Simulation summary

ZrPdSn (F-43m), -1% biaxial strain in the (111) plane | DFT-r2SCAN | strain energy 3.315 meV/atom | direction-averaged in-plane stress σip (positive for tension) -2.506 GPa
Ba3MgO (Pm-3m) | AM05 | mean atomic volume 33.5 Å³/atom
CuTa3 (Pm-3n, no. 223) | DFT-PBEsol | DOS within ~0.2 eV of EF 1.321 states/eV per atom
AuCsS2 (P4/mbm, no. 127) | DFT-PBEsol | lowest zone-center optical phonon frequency (negative if imaginary) 24.01 cm^-1 | average high-frequency dielectric constant 6.221 | isotropic average of the lattice thermal conductivity tensor at 300 K 3.549 W/m-K | phonon thermal conductivity perpendicular to the c-axis at 300 K 0.916 W/m-K | phonon thermal conductivity along the c-axis at 300 K 8.815 W/m-K | orientation-averaged phonon thermal conductivity at 300 K for isotopically pure material 3.576 W/m-K
Hf3Sc2Zn (P4/mmm, no. 123) | PET-OMat-S (machine-learned potential) | lowest zone-center optical phonon frequency (negative if imaginary) 58.05 cm^-1
Hg4Se5TeZn2 (P3m1, no. 156), biaxially strained by +2% in the (10-10) plane | DFT-r2SCAN | strain energy 5.032 meV/atom | direction-averaged in-plane stress σip (positive for tension) 1.477 GPa
CaCu2SiTe4 (I-42m, no. 121) | DFT (LDA) | enthalpy of formation -0.36 eV per atom
VIrRh2 (P4/mmm) | DFT-HSE06 | calculated band-gap energy 0.00 eV